Cs2PbCdBr3Cl3 [R3] by r2SCAN+rVV10 → ΔHf -1.66 eV/atom